Calculated properties

Calculations on the I_Te defect (site 2 of 5) in trigonal ordered PtS₀.₇₅Te₁.₂₅ in P3m1, No. 156 (1 in 20) with optB88-vdW (remark: doubtful: it includes the strain energy of another functional's geometry) yield a ΔE_sub of 0.3 eV.
With DFT (r2SCAN), we obtain for YWO4 in C2/c a lattice constant a of 6.763 Å, a cell parameter along the b axis of 10.99 Å, a c of 5.035 Å, a crystallographic density D_x of 7.708 g/cm3, a mean distance to the closest neighbouring atom of 1.962 Å and a conventional unit-cell parameter β of 129.2 degrees.
With hybrid DFT (HSE06), we obtain for the H_O defect (4-fold site) in orthorhombic LaO₃Y (1 in 24) a computed maximum bandgap in the neighbourhood of the Fermi energy of 4.046 eV, a computed energy separation between the highest filled and lowest empty states of 1.389 eV, a net spin magnetization integrated over the cell of 1 μB and a maximum site-projected spin moment of 0.079 μB.
With PBEsol+DMFT, we obtain for monoclinic InO₂Ti in C2/m, No. 12 a largest long-lived d-shell local moment in the paramagnetic state of 0.645 μB, a max. instantaneous d moment of 1.567 μB and a QP mass enhancement of 1.764.
Calculations on the (1 0 0) face of tetragonal BaRh₂Zn₂ in I4/mmm, No. 139 (6.7 Å film) with PET-OMat-S (machine-learned potential) yield a γ_surf of 0.9 J m-2.
With DFT (r2SCAN), we obtain for the Co_Al defect (11-fold site) in ε-Al₈Fe₅ (1 in 16) a lattice constant a of 8.769 Å, an average distance from the impurity site to the 11 nearest atoms of 2.581 Å and an atomic volume change ΔΩ/Ω_0 of -0.234 %.
With r²SCAN+rVV10, we obtain for tetragonal CaIn₂Pd₄ in P4₂/mnm, No. 136 a N(E) within ~0.4 eV of E_F of 0.439 states/eV per atom.
With r²SCAN+D3(BJ)-ATM, we obtain for the K_Cs[0] defect (site 3 of 3) in monoclinic Ag₂Cs₃KSb₂ in Pm, No. 6 (32-atom cell, from the pure elements) a defect formation energy of 0.2 eV.